DFT results

Crystal & Symmetry & System & Method & Remark & Result & measured \\
\hline
β-NaFeO2-type magnesium silicon nitride (010) surface & - & 13.0 Å film & DFT-LDA & - & electron affinity χ 2.58 eV & - \\
theta-Al2O3 & C2/m & (100) surface, 11.6 Å film & HSEsol & - & calculated lowest direct bandgap 6.118 eV & bulk Al2O3 (α, R-3c): band gap 8.8 eV (direct) \\
GST-124 (GeSb2Te4) & R3m & 2D form, 1 layer & r2SCAN+rVV10 & - & calculated VBM–CBM gap 0.54 eV & - \\
Ge4Si3C (11-20) surface & P3m1 & 9.5 Å film & DFT (PBE) & - & calculated VBM–CBM gap 0.27 eV & - \\
zinc-blende GaAs & F-43m & - & DFT (PBEsol) & - & longitudinal wave speed cL in a polycrystal 4.892 km/s; polycrystalline shear wave velocity 2.855 km/s; Debye temperature derived from elastic moduli 333.2 K & longitudinal speed of sound 5.24 km/s, transverse speed of sound 3.35 km/s (300 K), Debye temperature 345 K (zincblende, 0 K, from elastic constants) \\
Sb2Se2Te & R-3m & sheet, 2 layers & PBE+D4 & - & electron affinity χ 4.64 eV & - \\
hafnium digermanide (HfGe2) & Cmcm & (001) facet, 5.6 Å film & vdW-DF & - & E_vac − EF 4.07 eV & - \\
In3Ga2As5 (11-20) surface & Cm & 4.2 Å film & DFT (r2SCAN) & - & specific surface energy 0.47 J/m2 & - \\
CaFe2P2 & I4/mmm & - & vdW-DF & doubtful: it includes the strain energy of another functional's geometry & formation energy -0.76 eV/atom & - \\
NbSi2C3 & I-4m2 & Sb substituting for Nb, 1 in 5 & DFT (PBEsol) & - & lattice parameter along the a axis 3.143 Å; c 14.15 Å; mean dopant–neighbour distance over the 4 closest atoms 2.161 Å; relative change in volume per atom 0.608 % & - \\
CsRbAgSbCl6 & F-43m & - & DFT-LDA & - & formation energy -1.46 eV/atom & - \\
ThMn2Ge2 (100) surface & I4/mmm & 4.0 Å film & DFT (PBEsol) & - & E_vac − EF 4.24 eV & - \\
TaNbAsP (010) surface & Imm2 & 5.1 Å film & optB88-vdW & - & E_vac − EF 4.31 eV & - \\
Bi7SbTe12 & R3m & - & PET-OMat-S+D3(BJ) (machine-learned potential) & - & bulk modulus 39 GPa & - \\
ScCdInO4 & R3m & lead at the indium position, 1 in 4 & DFT (PBEsol) & doubtful & total magnetic moment per cell 0.001 μB; largest on-site spin moment 0.000 μB & - \\
aluminum orthoniobate (AlNbO4) & Pnc2 & silicon at the aluminum position, 1 in 4 & DFT (PBEsol) & - & lattice parameter along the a axis 4.829 Å; unit-cell parameter b 4.580 Å; c 5.392 Å; mean dopant–neighbour distance over the 6 closest atoms 1.818 Å; relative change in volume per atom -1.291 % & - \\